HfZn2Ge (space group P4/mmm) by DFT-PBE => mean atomic volume 16.6 Å^3/atom
InGaAl2N4 (space group P3m1), +1% uniaxial strain along [0001] by DFT-PBE => mean atomic volume 12.3 Å^3/atom
HfO6RuSr2 (space group C2/m, monoclinic), +4.5% biaxial strain in the (001) plane by DFT-PBEsol => mean atomic volume 13.3 Å^3/atom
cubic CdF3Rb by DFT-r2SCAN => νH 0.323, longitudinal sound speed in the polycrystalline material 4.532 km s⁻¹, transverse acoustic velocity vT in polycrystalline form 2.318 km s⁻¹, ΘD (elastic) 299.4 K [expt.: Poisson's ratio = 0.316 (cubic perovskite, 298 K, Hill average of single-crystal elastic constants, ultrasonic pulse), longitudinal speed of sound = 4.387 km/s (perovskite (cubic), 298 K, Hill average from single-crystal constants, ultrasonic pulse), transverse speed of sound = 2.274 km/s (perovskite (cubic), 298 K, Hill average from single-crystal constants, ultrasonic pulse), Debye temperature = 294.5 K (perovskite (cubic), 298 K, from elastic constants, from room-temperature elastic constants, Hill average)]
CGe5Si4Sn2 (space group P3m1, trigonal) by DFT-PBE => formation enthalpy 0.30 eV atom⁻¹
CdPbSSe (space group R3m, rhombohedral) by DFT-PBEsol => mean atomic volume 23.9 Å^3/atom
GeN4Si2 (space group Pm, monoclinic), +4.5% shear strain between [010] and [100] by DFT-PBE => mean NN distance 1.762 Å, shortest bond length from N to its first coordination sphere 1.726 Å, distance from N to its farthest first-shell neighbor 1.850 Å
BeSeTeZn (space group Pmm2, orthorhombic), +3.6% biaxial strain in the (100) plane, other dimensions held by DFT (LDA) => ΔE vs. the undeformed cell 12.82 meV/atom, average of the two in-plane principal stresses (tension taken as positive) 2.391 GPa